Simulation summary

ionization equilibrium [Pt(OH)3(H2O)]⁻ ⇌ H⁺ + [Pt(OH)4]²⁻ in water by PBE0-D3(BJ)/SMD//B3LYP-D4 with no outer waters and a literature proton hydration energy (remark: the same calculation in ωB97M-V/SMD missed its lab check; the method's mean absolute error on like measurements is 4.1 log units) -> pKa value at 25 °C 13.4
β-Si3N4 in P63/m, Sb on Si's site, charge +1, no free-carrier scattering, 1e20 defects/cm³, averaged over directions by r2SCAN + T-matrix and Boltzmann transport (remark: this method missed its lab check on dopants that give free carriers; the defect's scattering is probably a little low; may not be converged in the phonon mesh; this method makes the pure crystal's conductivity far too high) -> excess thermal resistivity at room temperature 9.1 m K/kW
a free-standing (101) film of 6 cation layers cut from tetragonal (P42/nmc) ZrO2, indexed on a 3.6 × 3.6 × 5.2 Å cell, bare, doped with 2 Al for Zr and 1 O vacancy per 45 Å² cell, dopants in the second cation layer by PBEsol on r2SCAN+rVV10 geometries (remark: not checked against measurements) -> reaction energy for Al doping from corundum with monoclinic ZrO2 as the by-product 0.638 eV per Al, vacuum-level step change ΔΔE_vac (doped minus undoped, dopant side minus opposite side) -0.71 eV
HCN on Si-terminated MnP-type RhSi(011), axes b < a < c by detailed balance with unit sticking on optB88-vdW//rev-vdW-DF2 (remark: the same calculation in rev-vdW-DF2 missed its lab check on binding energies) -> log10 of the rate constant for desorption in s⁻¹ at 200 °C 6.7, log10 of the rate constant for desorption in s⁻¹ at 300 °C 8.4, log10 of the rate constant for desorption in s⁻¹ at 400 °C 9.6